Calculated properties

At the HISS level, near-interface Ti_Hf in an a-HfO2/a-SiO2 stack (distance to interface 2 = 0.4 Å, in a-HfO2, O coordination number 7) (remark: one site in one model; shallow levels aren't counted; includes a wider rearrangement of the stack) shows a q(E_F = E_VBM), a-HfO2 of 0.00 e and an equilibrium defect charge in the n-type limit, E_F = E_C of amorphous HfO2 of -4 e.